Computed values

When BeHgCd2S4 in Pmm2, #25 is calculated with r²SCAN0+SOC, the calculated band gap is 2.85 eV.
We ran DD-RSH-CAM+SOC on NbGaPb2O6 in I4/m, #87 and found that its calculated smallest direct gap is 3.792 eV.
When Cu2NiSc3 in Cmmm, #65 (P = 8 GPa) is calculated with DFT-PBEsol, the calculated band gap is 0.00 eV.
When Nb2Ta2CN in Pm, #6 is calculated with SCAN (remark: doubtful: it includes the strain energy of another functional's geometry), the formation energy is -0.78 eV/atom.